At the LAK level, monoclinic Ge2SnSSe2 (space group C2) (C2-type order, 56% pairs of dissimilar atoms) shows a calculated electronic band gap of 0.38 eV.
According to HSE06 hybrid DFT, half-Heusler NiYSb ((001)-plane biaxial strain: +1.6%, cell clamped out of plane) has a calculated electronic band gap of 0.38 eV.
At the HSE06 hybrid DFT level, trigonal GaIn5Sb5As (space group P3m1) (ε_biax = -0.75% in the (0001) plane) shows a calculated electronic band gap of 0.00 eV.
At the r2SCAN meta-GGA level, rhombohedral VAuF6 (space group R-3) (at the lattice parameters of AgVF6) shows a calculated electronic band gap of 0.71 eV.